Simulation summary

We ran DFT-PBEsol on HfAu₂Zn (space group P4/mmm, no. 123) and found that its density of states within about 0.2 eV of the Fermi level is 0.603 states/eV per atom, its mean Fermi velocity is 6.177 10⁵ m/s, its Drude plasma energy (mean over directions) is 6.614 eV, its Drude plasma energy (in the basal plane) is 7.152 eV, its resistivity times mean free path, ρλ (mean over directions) is 8.506 10⁻¹⁶ Ω m² and its resistivity times mean free path, ρλ (in the basal plane) is 7.024 10⁻¹⁶ Ω m².
We ran PET-OMat-S (machine-learned potential) on Nb₄CN₃ (space group P3̄m1, no. 164) and found that its bulk modulus is 311 GPa.
When SnC₂N₂Te₂ (space group P1̄, no. 2) is calculated with rVV10, the lowest optical phonon at the zone centre (negative if imaginary) is 27.84 cm⁻¹.
When Ca₃SeTe₂ (space group Immm, no. 71) is calculated with rev-vdW-DF2, the hole mass (harmonic mean over directions) is 0.313 m_e, the shear modulus (Hill average) is 30.10 GPa, the Young's modulus (Hill average) is 73.45 GPa, the Poisson's ratio (Hill average) is 0.220 and the longitudinal speed of sound in a polycrystal is 4.477 km/s.
We ran revTPSS on Mo₂P₃ (space group P6̄m2, no. 187) ((0001) in-plane biaxial strain of +2.25%) and found that its computed band gap is 0.00 eV.
When SbGaS₃ (space group R3c, no. 161) is calculated with DFT-r2SCAN, the hole mass (harmonic mean over directions) is 0.548 m_e and the highest zone-centre vibration of the computed cell is 337.1 cm⁻¹.
We ran DFT-HSE06 on GaAlAsSb (space group Pmc21) and found that its formation energy is -0.37 eV per atom.
We ran DFT-PBEsol on Rb₂PbCd₂Se₄ (space group C2/m, no. 12) (uniaxial strain ε = +2% along [010]) and found that its volume is 30.6 Å³ per atom.
We ran DFT-r2SCAN on GaO (gallium monoxide) (space group Imm2, no. 44) (uniaxial strain ε = +0.5% along [010]) and found that its energy relative to the unstrained cell is 0.115 meV/atom and its uniaxial stress, positive in tension is 0.460 GPa.
When YbLu₃Co₈ (space group P4̄m2, no. 115) is calculated with HISS, the computed band gap is 0.00 eV.
We ran r2SCAN+D3(BJ)-ATM on HgIn₄As₄Te (space group R3m, no. 160) (remark: doubtful: it includes the strain energy of another functional's geometry) and found that its formation energy is -0.32 eV per atom.
When Nb₄VRu (space group P4/mmm, no. 123) is calculated with DFT-HSE06 (remark: doubtful: it includes the strain energy of another functional's geometry), the formation energy is -0.18 eV per atom.
When K₂SnH₆ (space group P3̄m1, no. 164) is calculated with r2SCAN+SOC, the computed smallest direct gap is 1.685 eV.
We ran DFT-PBEsol on LaIr₂GeSi (space group I4mm, no. 107) and found that its volume is 17.7 Å³ per atom.
When HfMgAl2 (space group P4/mmm) (on the lattice of HfZnAl2) is calculated with DFT-HSE06, the computed band gap is 0.00 eV.
We ran DFT-HSE06 on Si₄C₃Ge (space group P4̄3m, no. 215) (under 8 GPa) and found that its density of states within about 0.2 eV of the Fermi level is 0.070 states/eV per atom.